{"compound": "VNiSb", "space_group": "F-43m", "system": "at 2.5 GPa", "method": "DFT (LDA)", "average DOS within approximately ±0.2 eV of the Fermi level [states/eV per atom]": 1.051, "Fermi velocity averaged over the Fermi surface [10⁵ m/s]": 1.203, "spin polarization ratio near the Fermi energy [%]": 77.64, "maximum local spin moment [μB]": 1.571}